Computed values

| compound | case | theory | remark | harmonic wavenumber [cm-1] | harmonic wavenumber with D in place of H [cm-1] |
|---|---|---|---|---|---|
| (101)-oriented alpha-cristobalite SiO₂ with 4.9 Q3 Si-OH surface sites per nm² | band of the Hf-Cl stretch of Cl bonded to Hf (mixed with the skeletal bend at Ge bonded to four O; the lower in wavenumber of 2 such; one mode per cell) at the reacting site after the step Ge-O-H* + HfCl4 → Ge-O-HfCl3* + HCl (earlier: GeCl4 binds at O-H and loses Cl as HCl, then H2O replaces the grafted group's Cl with OH, releasing HCl (three times)), cell area 1.6 nm² | r2SCAN+rVV10 | such values missed their lab check in r2SCAN+rVV10; the product may have lower forms; less sure, as it couples to atoms that were held | 313 | 309 |